crystal	symmetry	system	functional	remark	formation enthalpy [eV]
orthorhombic intermetallic Sr₂Au₃Ga	No. 25	Au_Ga (q = 0) defect, 24-atom cell, chemical potentials of the pure elements	PBEsol	-	-0.02
KBiSe2	R3m	neutral Bi vacancy, 28-atom cell, from the pure elements	HSE06	doubtful: it includes the strain energy of another functional's geometry	5.00